Computed values

## Ti3VO8 (C2/m), under +1.8% shear between [010] and [100]
DFT-PBE results
net magnetic moment μ: 0.08 μB per atom

## LaHo3N4 (Pm-3m)
DFT-PBEsol results
net magnetic moment μ: 1.50 μB per atom